Crystal, Symmetry, Case, Method, Remark, Result
wolframite-type MgWO4, -, "Mn substituting for Mg, 1 in 4", optPBE-vdW, -, net spin magnetization integrated over the cell 5.001 μB
TlZnCl3, "Cc, monoclinic", "neutral vacant Cl site (site 3 of 3), 30-atom cell", BEEF-vdW, -, net spin magnetization integrated over the cell 0.999 μB; largest on-site spin moment 0.149 μB
LaHCl2, "R3m, rhombohedral", "neutral Cu interstitial, 28-atom cell", r2SCAN+D3(BJ), -, net spin magnetization integrated over the cell 1 μB; largest on-site spin moment 0.117 μB
ordered SnS1.5Se0.25Te0.25, "Cm, monoclinic", "In substituting for Sn (next to 5 S and 1 Te), 1 in 8", DFT (PBEsol), "doubtful: the moment doesn't fit the electron count, so bands are partly filled on this k-mesh", net spin magnetization integrated over the cell 0.800 μB; largest on-site spin moment 0.296 μB
Cs2GeI4, I4/mmm, "neutral I vacancy (next to 2 Ge), 35-atom cell", DFT (PBEsol), doubtful, net spin magnetization integrated over the cell 0.340 μB; largest on-site spin moment 0.049 μB
K2NiF4-type Ba2ZrO4, -, "Ta substituting for Zr, 1 in 5", HISS, doubtful, net spin magnetization integrated over the cell 0.500 μB; largest on-site spin moment 0.214 μB
MnIn2GeO6, "R3, rhombohedral", "Cu substituting for Mn, 1 in 4", DFT (r2SCAN), "doubtful: the moment doesn't fit the electron count, so bands are partly filled on this k-mesh", net spin magnetization integrated over the cell 15.2 μB; largest on-site spin moment 4.197 μB
CaMg6VO8, "P4/mmm, tetragonal", "neutral vacant Mg site (site 3 of 3), 32-atom cell", DFT (r2SCAN), -, net spin magnetization integrated over the cell 4 μB; largest on-site spin moment 1.615 μB
Na2HSI, "P2_1/m, monoclinic", "P substituting for S, 1 in 8", DFT (PBEsol), -, net spin magnetization integrated over the cell 1 μB
RbHS, "R3m, rhombohedral", "neutral Rb self-interstitial, 36-atom cell", RS-DDH, doubtful, net spin magnetization integrated over the cell 1 μB
BaYF5, "P4/mmm, tetragonal", "Gd substituting for Y, 1 in 4", DFT (PBEsol), -, net spin magnetization integrated over the cell 7 μB; largest on-site spin moment 6.793 μB
alpha-AgGaO2, -, "Pb substituting for Ag, 1 in 7", mTASK, -, net spin magnetization integrated over the cell 1 μB; largest on-site spin moment 0.217 μB
zinc-blende GaSb, F-43m, "Rh substituting for Ga, 1 in 16", r2SCAN+D3(BJ), doubtful, net spin magnetization integrated over the cell 2 μB; largest on-site spin moment 0.724 μB
ordered Cs0.5Na2.5Bi, "P3m1, trigonal", "neutral Na-on-Bi antisite defect (11-fold site), 32-atom cell", AM05, doubtful, net spin magnetization integrated over the cell 0.234 μB; largest on-site spin moment 0.003 μB
ordered W0.25Mo0.75Se1.5Te0.5, "Imm2, orthorhombic", "neutral W-on-Se antisite defect (site 1 of 3), 24-atom cell", rVV10, doubtful: it relaxed to a cell whose proportions differ from the given one's by over 8%, net spin magnetization integrated over the cell 0.167 μB; largest on-site spin moment 0.069 μB
Mg2YAg, Cmcm, "Ti substituting for Y, 1 in 8", hybrid DFT (HSE06), doubtful, net spin magnetization integrated over the cell 2.076 μB
C3Se2Cl4, "P2_1/m, monoclinic", "neutral Cl-on-Se antisite defect, 36-atom cell", DFT-LDA, -, net spin magnetization integrated over the cell 1 μB; largest on-site spin moment 0.288 μB
FeCuBi2O6, "R3, rhombohedral", "neutral vacant O site (3-fold site), 40-atom cell", DFT (r2SCAN), not the ground state; doubtful, net spin magnetization integrated over the cell 14 μB; largest on-site spin moment 3.732 μB
InAl2As3, "Cmc2_1, orthorhombic", "neutral vacant As site (next to 3 Al and 1 In), 36-atom cell", DFT (r2SCAN), -, net spin magnetization integrated over the cell 1 μB; largest on-site spin moment 0.103 μB
Gd3Au3Bi4, "I-43d, cubic", "Si substituting for Bi, 1 in 16", DFT (PBEsol), doubtful, net spin magnetization integrated over the cell 83.38 μB; largest on-site spin moment 6.944 μB
ceria (CeO2), -, "C substituting for O, 1 in 32", DFT (r2SCAN), -, net spin magnetization integrated over the cell 2 μB; largest on-site spin moment 1.315 μB
In4Ga3P3As4, "Cm, monoclinic", "neutral P-on-Ga antisite defect (site 1 of 3), 42-atom cell", DFT (PBEsol), doubtful: it relaxed to a cell whose proportions differ from the given one's by over 8%, net spin magnetization integrated over the cell 0.222 μB; largest on-site spin moment 0.038 μB
tetragonal Fe2B, "I4/mcm, tetragonal", "Al substituting for B, 1 in 8", DFT (PBEsol), doubtful, net spin magnetization integrated over the cell 27.2 μB
cinnabar-type HgSe, -, "Re substituting for Hg, 1 in 12", BLYP, -, net spin magnetization integrated over the cell 1.003 μB; largest on-site spin moment 0.793 μB